Hf$_2$PtRh (Pmc2$_1$, No. 26)
functional: DFT-r2SCAN
interband ε$_2$ averaged over 800–2500 nm: 34

AcCoGeH (P4/nmm)
functional: DFT-r2SCAN
n(Ac 6d) per atom summed over filled states: 2.1
Ac 6d-band center vs. E$_F$ (occupied states): -3.29 eV
n(Ac 5f) per atom summed over filled states: 0.4
Ac 5f-band center vs. E$_F$ (occupied states): -3.01 eV
n(Co 3d) per atom summed over filled states: 7.9
Co 3d-band center vs. E$_F$ (occupied states): -1.93 eV